Calculated properties

Formula  Symmetry  System  Functional  Remark  Result  observed
CaYAuGe  F-43m  (110) surface, 5.0 Å film  r2SCAN+SOC  -  electron affinity 2.85 eV  -
CsCaI3  R-3c  (10-10) surface, 10.0 Å film  PBEsol  -  surface energy 0.19 J/m2  -
Ni  Fm-3m  -  r2SCAN  -  net moment 0.73 μB/atom  saturation moment per atom = 0.6 μB (fcc)
Mn3Co  -  film with its surfaces parallel to the (0001) planes, about 8 Å thick, with Ru for the outermost Co  v2-sregTM  -  density of states within about 0.2 eV of the Fermi level 1.010 states/eV per atom  -
InAsS3  -  neutral S vacancy (next to 1 As and 2 In) in a sheet, 20-atom cell, from the pure elements  LDA  doubtful: it includes the strain energy of another functional's geometry  defect formation energy 2.26 eV  -
MgPbSn2Te4  P2/m  Pb_Te^{×} (next to 1 Mg, 2 Pb and 3 Sn), 32-atom cell, from the pure elements  r2SCAN  -  defect formation energy 1.89 eV  -
FeCuGe4  Fmmm  Cr_Fe, 1 in 4  MS-PBEl  doubtful: it includes the strain energy of another functional's geometry  substitution energy 0.80 eV  -
CaAg2Zn2  I4/mmm  -  r2SCAN+D4+SOC  -  density of states within about 0.4 eV of the Fermi level 0.408 states/eV per atom  -
In2B4SbAs5  Cm  -  PET-OMAD-S (machine-learned potential)  -  volume 18.7 Å³/atom  -
V3Mn  Pm-3n  -  r2SCAN  -  density of states within about 0.4 eV of the Fermi level 1.057 states/eV per atom  -
ZrNi2In5  I4/mmm  -  mBEEF  -  density of states within about 0.2 eV of the Fermi level 0.365 states/eV per atom  -
SrMgPd4Sn2  R-3m  (11-20) surface, 6.8 Å film  r2SCAN  -  mean distance to the nearest neighbour 2.708 Å; distance between the film's outermost nuclei 4.735 Å; shortest distance between two atoms 2.552 Å  -
Cs2GeBr3Cl2I  Cm  -  LDA  doubtful: it includes the strain energy of another functional's geometry  energy of mixing from Cs2GeCl5I and Cs2GeBr5I in the I4mm structure 4.453 meV/atom  -
Nb5SiAs2  C2/c  Nb_As^{×}, 32-atom cell, from the pure elements  PET-OMat-S (machine-learned potential)  -  defect formation energy 2.47 eV  -
CaCu7O12  Im-3  neutral O vacancy, 40-atom cell  r2SCAN  -  mean outward shift of the defect site's first shell of neighbours 0.043 Å; largest shift of a host atom 0.190 Å  -
Sc2VC2  C2/c  -  MACE-MPA-0 (machine-learned potential)  -  shear modulus (Hill average) 82.86 GPa; Young's modulus (Hill average) 206.5 GPa; Poisson's ratio (Hill average) 0.246; longitudinal speed of sound in a polycrystal 7.800 km/s; transverse speed of sound in a polycrystal 4.527 km/s; elastic Debye temperature 627.4 K  -
Fe2CoB2  P4/mbm  (101) surface, 6.3 Å film  BEEF-vdW  -  work function 4.82 eV  -
LaHfRh2  P4/mmm  (110) surface, 4.6 Å film  HSE06  -  computed band gap 0.00 eV  -
Mn3P  Cmcm  -  HSE06  not the ground state; doubtful: it includes the strain energy of another functional's geometry  energy of formation 0.06 eV/atom  -
Ba3Ti2MnO9  P-3m1  V_Ti^{×}, 30-atom cell  EV93  doubtful: the moment doesn't fit the electron count, so bands are partly filled on this k-mesh  net spin moment of the cell 6.105 μB; largest spin moment on one atom 2.624 μB  -
ZrMo2ReS8  Pmm2  -  LDA  -  density of states within about 0.4 eV of the Fermi level 0.446 states/eV per atom  -
CaBi  P4/mmm  (110) surface, 13.1 Å film  r2SCAN+D3(BJ)  -  work function 3.64 eV  -
Mg6Rh2Pt  P-3m1  Ni_Rh, 1 in 8  MACE-MPA-0 (machine-learned potential)  -  substitution energy 1.02 eV  -
D019 WIr3  -  Ta_Ir, 1 in 18  HSE12  -  density of states within about 0.4 eV of the Fermi level 0.377 states/eV per atom  -
Zr6CN  P-31c  P_N, 1 in 4  HSE06  -  density of states within about 0.4 eV of the Fermi level 0.615 states/eV per atom  -
β-Ge3N4  P63/m  Ni substituting for Ge, 1 in 18  PBEsol+SOC  doubtful: the moment doesn't fit the electron count, so bands are partly filled on this k-mesh  net spin moment of the cell 3.82 μB; largest spin moment on one atom 1.664 μB; largest orbital moment on one atom, in size 0.089 μB  -
YO  R-3m  (11-20) surface, 10.7 Å film  r2SCAN  -  surface energy 1.06 J/m2  -
Pt2Cu  P3m1  neutral Cu vacancy (next to 5 Cu and 7 Pt), 36-atom cell  r2SCAN  -  density of states within about 0.4 eV of the Fermi level 0.786 states/eV per atom  -
CdTe  -  -  HSE03  -  computed widest gap near the Fermi level 1.341 eV; computed gap between filled and empty levels 1.341 eV  band gap = 1.44 eV (cubic, direct)
In5S7  C2/m  Te_S (site 3 of 4), 1 in 21  r2SCAN+SOC  doubtful: it includes the strain energy of another functional's geometry  substitution energy 0.87 eV  -
BaCuSbSe3  P-1  Mg_Sb, 1 in 6  r2SCAN  -  lattice constant a 4.136 Å; lattice constant b 8.898 Å; lattice constant c 9.218 Å; mean distance from the doped site to its 6 nearest neighbours 2.789 Å; change in volume per atom -0.310 %  -
Ag2Cu7  I4/mmm  -  MEAM (force field)  doubtful: it relaxed to a cell whose proportions differ from the given one's by over 8%  lowest optical phonon at the zone centre (negative if imaginary) 50.68 cm⁻¹  -